DFT results

* Ti3Hf2C2N3 (I4/mmm, no. 139): DFT-PBE cell parameter a 3.153 Å, unit-cell parameter c 21.88 Å
* TaNbVN3 (P3m1, no. 156): DFT (LDA) cell parameter a 2.858 Å, unit-cell parameter c 8.307 Å
* SnCuO2 (P4mm, no. 99): PBE+D3(BJ) cell parameter a 3.861 Å, unit-cell parameter c 4.042 Å
* HfSnMoS6, In substituting for Sn in a sheet, 1 in 4: DFT-PBEsol cell parameter a 6.222 Å, thickness d from the bottommost to the topmost atom 2.894 Å, avg. dopant–NN distance (6 neighbors) 2.614 Å, areal strain based on area per atom -0.469 %